Computed values

Q: What does rev-vdW-DF2 on r²SCAN+rVV10 geometries give for one HCl molecule in densified amorphous SiO2 network (at one cell's lowest site, centred 2.38 Å from the nearest atom of the undisturbed glass, closest contact H to O 1.89 Å) (remark: not checked against measurements; the glass is a bond-switching model; for the intact gas, which may also react with the glass)?
A: The incorporation energy relative to the isolated gas species (negative if bound) is 0.37 eV.